HSE06 gives gallium-site antimony in wurtzite GaN in P6_3mc, No. 186 (in its lowest form at each charge) (remark: not checked against measurements) a relaxation volume ΔV_rel of the +2 charge state, Fermi energy at the valence band edge of 7.5 Å³, a defect relaxation volume in charge state +2 at EF = E_CBM of 19.7 Å³, a change in formation energy per unit tensile biaxial strain in the (001) plane for charge state +2 with the Fermi level at the valence band maximum of -198 meV/% and a dE_f/dε (uniaxial stress ∥ [100], tensile ε > 0, q = +2, EF = E_VBM) of -67 meV/%.
r2SCAN predicts that an oxygen divacancy in monoclinic ZrO2 (in its lowest form at each charge) (remark: not checked against measurements) has a relaxation volume ΔV_rel of the -1 charge state, Fermi energy at the valence band edge of -0.4 Å³ and a defect relaxation volume in charge state -1 at EF = E_CBM of -0.6 Å³.
RPBE predicts that zirconium-site aluminum in cubic ZrN (remark: not checked against measurements) has a trace of the relaxation volume tensor of -5.5 Å³, a slope of the defect formation energy versus biaxial strain in the (001) plane (tensile positive) of 128 meV/% and a formation energy change per unit tensile strain under [100] uniaxial stress of 53 meV/%.
r2SCAN predicts that a pair made of silicon-site arsenic and hydrogen in an interstitial position in alpha-quartz SiO2 (in its lowest form at each charge) (remark: not checked against measurements) has a relaxation volume in charge state 0 of 26.1 Å³, a dE_f/dε for biaxial strain in the (001) plane, tension positive, q = 0 of -125 meV/%, a strain derivative of the defect formation energy for uniaxial stress along [100] (tensile strain positive), charge state 0, minimum over defect orientations of -70 meV/% and a highest slope of formation energy vs. tensile strain among defect orientations, uniaxial stress along [100], charge 0 of -22 meV/%.
r2SCAN predicts that molybdenum-site aluminum in Mo3Si in Pm-3n, No. 223 has a relaxation volume in a 216-site supercell of -0.1 Å³, a nearest defect atom–Mo distance of 2.45 Å and a net atomic charge of the Al defect atom from Bader analysis of 2.02 e.
HSE06 gives a vacancy of Al in theta-Al2O3 in C2/m (in its lowest form at each charge) (remark: not checked against measurements) a relaxation volume ΔV_rel of the -2 charge state, Fermi energy at the valence band edge of -1.4 Å³ and a defect relaxation volume in charge state -2 at EF = E_CBM of -15.9 Å³.
DD-r2SCAN gives gallium-site zirconium in β-Ga2O3 (in its lowest form at each charge) (remark: not checked against measurements) a relaxation volume ΔV_rel of the +1 charge state, Fermi energy at the valence band edge of 8.5 Å³, a defect relaxation volume in charge state +1 at EF = E_CBM of 15.7 Å³, a change in formation energy per unit tensile biaxial strain in the (001) plane for charge state +1 with the Fermi level at the valence band maximum of -144 meV/% and a dE_f/dε (uniaxial stress ∥ [100], tensile ε > 0, q = +1, EF = E_VBM) of -25 meV/%.
DD-r2SCAN predicts that a hafnium–oxygen divacancy in zircon-type HfSiO4 (in its lowest form at each charge) (remark: not checked against measurements) has a relaxation volume in charge state 0 of 5.0 Å³, a dE_f/dε for biaxial strain in the (001) plane, tension positive, q = 0 of -30 meV/%, a strain derivative of the defect formation energy for uniaxial stress along [100] (tensile strain positive), charge state 0, minimum over defect orientations of -127 meV/% and a highest slope of formation energy vs. tensile strain among defect orientations, uniaxial stress along [100], charge 0 of 99 meV/%.
r2SCAN gives a pair made of nitrogen-site carbon and hydrogen in an interstitial position in c-BN (in its lowest form at each charge) (remark: not checked against measurements) a relaxation volume in charge state 0 of 3.9 Å³, a (dE_f/dε_∥)_min over orientations, (001) biaxial strain, tension positive, q = 0 of -181 meV/%, an upper bound over defect orientations of the formation energy change per unit tensile biaxial strain in the (001) plane, defect charge 0 of -134 meV/%, a strain derivative of the defect formation energy for uniaxial stress along [110] (tensile strain positive), charge state 0, minimum over defect orientations of -112 meV/% and a highest slope of formation energy vs. tensile strain among defect orientations, uniaxial stress along [110], charge 0 of -68 meV/%.
r2SCAN predicts that lithium in an interstitial position in zinc-blende Si0.5Ge0.5 in F-43m, No. 216 (an ordered alloy, in the lowest form on its migration path) (remark: a rival form or path lies close; not checked against measurements) has a relaxation volume ΔV_rel of the +1 charge state, Fermi energy at the valence band edge of 7.6 Å³ and a defect relaxation volume in charge state +1 at EF = E_CBM of 4.8 Å³.
HSE06 predicts that B on C's site next to B on Si's site in 4H-SiC in P63mc (in its lowest form at each charge) (remark: not checked against measurements) has a relaxation volume ΔV_rel of the -1 charge state, Fermi energy at the valence band edge of -1.2 Å³, a defect relaxation volume in charge state -1 at EF = E_CBM of -1.6 Å³, a change in formation energy per unit tensile biaxial strain in the (001) plane for charge state -1 with the Fermi level at the valence band maximum of 77 meV/%, a lowest slope of formation energy vs. tensile strain among defect orientations, uniaxial stress along [100], charge -1, Fermi level at the valence band maximum of 15 meV/% and a strain coefficient of the formation energy (tension positive) for uniaxial loading along [100] with free lateral relaxation, most positive over orientations, charge -1, Fermi level at EV of 38 meV/%.
HSE06 predicts that nitrogen-site carbon in wurtzite AlN (in its lowest form at each charge) (remark: not checked against measurements) has a relaxation volume ΔV_rel of the -1 charge state, Fermi energy at the valence band edge of 4.4 Å³, a defect relaxation volume in charge state -1 at EF = E_CBM of -2.6 Å³, a change in formation energy per unit tensile biaxial strain in the (001) plane for charge state -1 with the Fermi level at the valence band maximum of -200 meV/% and a dE_f/dε (uniaxial stress ∥ [100], tensile ε > 0, q = -1, EF = E_VBM) of -71 meV/%.
r2SCAN gives silicon-site nitrogen in B20 CoSi (remark: not checked against measurements) a trace of the relaxation volume tensor of 2.0 Å³, a local moment of the impurity atom of 0.0 μB, a difference in total spin moment between the defective and perfect supercells, M(defect) − M(perfect) of 2.1 μB, a slope of the defect formation energy versus biaxial strain in the (001) plane (tensile positive) of -38 meV/% and a formation energy change per unit tensile strain under [100] uniaxial stress of -14 meV/%.
DD-r2SCAN predicts that hydrogen in an interstitial position in CaF2 in Fm-3m, No. 225 (in its lowest form at each charge) (remark: not checked against measurements) has a relaxation volume ΔV_rel of the -1 charge state, Fermi energy at the valence band edge of 8.0 Å³, a defect relaxation volume in charge state -1 at EF = E_CBM of -3.4 Å³, a change in formation energy per unit tensile biaxial strain in the (001) plane for charge state -1 with the Fermi level at the valence band maximum of -68 meV/% and a dE_f/dε (uniaxial stress ∥ [110], tensile ε > 0, q = -1, EF = E_VBM) of -19 meV/%.
r2SCAN predicts that a pair made of an aluminum substitutional and an aluminum substitutional in diamond cubic Si (in its lowest form at each charge) has a relaxation volume ΔV_rel of the -1 charge state, Fermi energy at the valence band edge of 11.1 Å³, a defect relaxation volume in charge state -1 at EF = E_CBM of 13.9 Å³, a change in formation energy per unit tensile biaxial strain in the (001) plane for charge state -1 with the Fermi level at the valence band maximum of -85 meV/%, a lowest slope of formation energy vs. tensile strain among defect orientations, uniaxial stress along [110], charge -1, Fermi level at the valence band maximum of -65 meV/% and a strain coefficient of the formation energy (tension positive) for uniaxial loading along [110] with free lateral relaxation, most positive over orientations, charge -1, Fermi level at EV of -14 meV/%.
r2SCAN gives Sb on Ta's site in Ta in Im-3m a relaxation volume in a 216-site supercell of 2.7 Å³, a nearest defect atom–Ta distance of 2.94 Å and a net atomic charge of the Sb defect atom from Bader analysis of -1.02 e.
HSEsol gives a pair made of oxygen-site fluorine and a vacancy on the zinc sublattice in wurtzite ZnO (in its lowest form at each charge) (remark: not checked against measurements) a relaxation volume in charge state 0 of 4.3 Å³, a dE_f/dε for biaxial strain in the (001) plane, tension positive, q = 0 of -53 meV/%, a strain derivative of the defect formation energy for uniaxial stress along [100] (tensile strain positive), charge state 0, minimum over defect orientations of -23 meV/% and a highest slope of formation energy vs. tensile strain among defect orientations, uniaxial stress along [100], charge 0 of -2 meV/%.
HSEsol predicts that a pair made of gallium-site silicon and the oxygen self-interstitial in InGaZnO4 in P2/m, No. 10 (with its cations ordered, in its lowest form at each charge) (remark: the pair may not be bound; not checked against measurements) has a relaxation volume ΔV_rel of the +2 charge state, Fermi energy at the valence band edge of 10.0 Å³ and a defect relaxation volume in charge state +2 at EF = E_CBM of 17.3 Å³.
r2SCAN predicts that rhodium in an interstitial position in beta-Si3N4 in P6_3/m, No. 176 (in its lowest form at each charge) (remark: not checked against measurements) has a relaxation volume in charge state 0 of 3.3 Å³.
r2SCAN predicts that Ge on Mo's site in Mo in Im-3m has a relaxation volume in a 216-site supercell of -1.6 Å³, a nearest defect atom–Mo distance of 2.76 Å and a net atomic charge of the Ge defect atom from Bader analysis of -0.57 e.
RPBE predicts that a pair made of tantalum-site magnesium and a vacancy on the tantalum sublattice in θ-TaN (in the lowest form on its migration path) (remark: not checked against measurements) has a trace of the relaxation volume tensor of -3.7 Å³, a local moment of the impurity atom of 0.0 μB and a difference in total spin moment between the defective and perfect supercells, M(defect) − M(perfect) of 0.0 μB.
r2SCAN (VASP) predicts that Nb on Ru's site at the intrinsic stacking fault on (111) in Ru in Fm-3m, No. 225 has a V_rel (far from the fault) of 4.4 Å³.
r2SCAN gives W on Sc's site in L12 Al3Sc in Pm-3m (remark: not checked against measurements) a trace of the relaxation volume tensor of -11.2 Å³, a slope of the defect formation energy versus biaxial strain in the (001) plane (tensile positive) of 104 meV/% and a formation energy change per unit tensile strain under [100] uniaxial stress of 43 meV/%.
HSEsol predicts that hafnium-site gold in monoclinic HfO2 (in its lowest form at each charge) (remark: not checked against measurements) has a relaxation volume ΔV_rel of the +1 charge state, Fermi energy at the valence band edge of -0.5 Å³, a defect relaxation volume in charge state +1 at EF = E_CBM of 1.3 Å³, a change in formation energy per unit tensile biaxial strain in the (001) plane for charge state +1 with the Fermi level at the valence band maximum of 97 meV/% and a dE_f/dε (uniaxial stress ∥ [100], tensile ε > 0, q = +1, EF = E_VBM) of 27 meV/%.
HSE06 gives a pair made of oxygen-site carbon and oxygen-site carbon in bixbyite In2O3 (in its lowest form at each charge) (remark: not checked against measurements) a relaxation volume ΔV_rel of the +4 charge state, Fermi energy at the valence band edge of 22.9 Å³, a defect relaxation volume in charge state +4 at EF = E_CBM of 46.6 Å³, a minimum dE_f/dε over defect orientations for biaxial tensile strain in the (001) plane, q = +4, EF at the VBM of -262 meV/%, an upper bound over defect orientations of the formation energy change per unit tensile biaxial strain in the (001) plane, charge +4, Fermi level at VBM of -237 meV/%, a lowest slope of formation energy vs. tensile strain among defect orientations, uniaxial stress along [110], charge +4, Fermi level at the valence band maximum of -112 meV/% and a strain coefficient of the formation energy (tension positive) for uniaxial loading along [110] with free lateral relaxation, most positive over orientations, charge +4, Fermi level at EV of -65 meV/%.
HSE06 gives titanium-site copper in anatase TiO2 in I4_1/amd, No. 141 (in its lowest form at each charge) (remark: not checked against measurements) a relaxation volume ΔV_rel of the -2 charge state, Fermi energy at the valence band edge of 3.4 Å³ and a defect relaxation volume in charge state -2 at EF = E_CBM of 3.8 Å³.
r2SCAN predicts that oxygen-site nitrogen in rhombohedral LaAlO3 (in its lowest form at each charge) (remark: rough, as the host's stress is far from linear; not checked against measurements) has a relaxation volume ΔV_rel of the +3 charge state, Fermi energy at the valence band edge of 13.8 Å³, a defect relaxation volume in charge state +3 at EF = E_CBM of 11.0 Å³, a change in formation energy per unit tensile biaxial strain in the (001) plane for charge state +3 with the Fermi level at the valence band maximum of -322 meV/%, a lowest slope of formation energy vs. tensile strain among defect orientations, uniaxial stress along [100], charge +3, Fermi level at the valence band maximum of -129 meV/% and a strain coefficient of the formation energy (tension positive) for uniaxial loading along [100] with free lateral relaxation, most positive over orientations, charge +3, Fermi level at EV of 3 meV/%.
PBEsol gives an antimony substitutional in W in Im-3m, No. 229 (remark: this method missed its lab check) a trace of the relaxation volume tensor of 3.4 Å³, a slope of the defect formation energy versus biaxial strain in the (110) plane (tensile positive) of -79 meV/% and a formation energy change per unit tensile strain under [100] uniaxial stress of -30 meV/%.
HSE06 predicts that arsenic in an interstitial position in ZrSiO4 in I4_1/amd, No. 141 (in the lowest form on its migration path) (remark: a rival form or path lies close; not checked against measurements) has a relaxation volume ΔV_rel of the -1 charge state, Fermi energy at the valence band edge of 16.2 Å³ and a defect relaxation volume in charge state -1 at EF = E_CBM of 11.8 Å³.
HSE06 gives a pair made of an arsenic substitutional and a boron substitutional in diamond-cubic Ge in Fd-3m, No. 227 (in its lowest form at each charge) a relaxation volume in charge state 0 of -22.3 Å³, a dE_f/dε for biaxial strain in the (001) plane, tension positive, q = 0 of 131 meV/%, a strain derivative of the defect formation energy for uniaxial stress along [110] (tensile strain positive), charge state 0, minimum over defect orientations of 64 meV/% and a highest slope of formation energy vs. tensile strain among defect orientations, uniaxial stress along [110], charge 0 of 65 meV/%.
DD-r2SCAN gives hafnium-site iron in ordered Hf0.5Zr0.5O2 in Pc, No. 7 (an ordered alloy, in its lowest form at each charge) (remark: not checked against measurements) a relaxation volume ΔV_rel of the -1 charge state, Fermi energy at the valence band edge of -0.8 Å³ and a defect relaxation volume in charge state -1 at EF = E_CBM of -3.0 Å³.
r2SCAN predicts that a lithium substitutional in Ir in Fm-3m, No. 225 has a relaxation volume in a 216-site supercell of -2.8 Å³, a nearest defect atom–Ir distance of 2.70 Å and a net atomic charge of the Li defect atom from Bader analysis of 0.85 e.